- monoclinic ordered W₀.₇₅Mo₀.₂₅SeTe₀.₇₅S₀.₂₅ (Pm), strained +1.12% in shear between [100] and [010]: HSE computed smallest direct gap 1.249 eV
- Zr3Cu2Zn (Fd-3m): GGA-PBEsol volume 17 Å³/atom